Ge substituting for As (site 3 of 4) in InAl4PAs4 in R3m (1 in 16) was studied in r²SCAN+rVV10 (remark: doubtful: the moment doesn't fit the electron count, so bands are partly filled on this k-mesh), where its net spin moment of the cell equals 0.541 μB and its largest spin moment on one atom equals 0.088 μB.
Cu substituting for Mg in wolframite-type MgWO4 in P2/c (25% Cu) was studied in PBEsol+SOC, where its net spin moment of the cell equals 0.996 μB, its largest spin moment on one atom equals 0.611 μB and its largest orbital moment on one atom, in size equals 0.119 μB.
Within TASK, a neutral H interstitial (H(i)) in Hf3VO8 in C2/m (36-atom cell) is found to have a net spin moment of the cell of 4 μB and a largest spin moment on one atom of 1.858 μB.
Within SCAN+rVV10, a neutral In vacancy (site 1 of 2) in In2Ga3PSb4 in Cm (30-atom cell) (remark: doubtful) is found to have a net spin moment of the cell of 0.333 μB and a largest spin moment on one atom of 0.044 μB.
O substituting for F (next to 4 Rb) in Rb3PdF5 in P4/mbm (1 in 20) was studied in PBEsol, where its net spin moment of the cell equals 1 μB and its largest spin moment on one atom equals 0.935 μB.
A neutral Ti vacancy (site 1 of 3) in Rb2Ti6O13 in C2/m (42-atom cell) was studied in PBEsol, where its net spin moment of the cell equals 2 μB and its largest spin moment on one atom equals 0.639 μB.
Within HSE12s, Se substituting for Zn in ZnV2O4 in I41/amd (1 in 4) (remark: not the ground state) is found to have a net spin moment of the cell of 14 μB and a largest spin moment on one atom of 1.682 μB.
Within PBEsol, a Sb dopant on a Te site (Sb(Te)) in a sheet of Li2TeI6 (1 in 7) is found to have a net spin moment of the cell of 1 μB and a largest spin moment on one atom of 0.125 μB.
Within HSE06, a neutral missing Ru atom (v(Ru)) in YMnRuC2 in I-4m2 (25-atom cell) (remark: doubtful) is found to have a net spin moment of the cell of 9.197 μB.
A N dopant on a S site (N(S)) (3-fold site) in CoS2Cl2 in C2/m (1 in 12) was studied in vdW-DF2, where its net spin moment of the cell equals 0.915 μB and its largest spin moment on one atom equals 0.228 μB.
Within BEEF-vdW, an Au dopant on an Ir site (Au(Ir)) in CrIr3 in Pm-3m (1 in 24) (remark: doubtful) is found to have a net spin moment of the cell of 10.93 μB.
Within r2SCAN, a S dopant on a Cl site (S(Cl)) (12-fold site) in Ba2SrCl6 in P-62m (1 in 36) is found to have a net spin moment of the cell of 1 μB and a largest spin moment on one atom of 0.773 μB.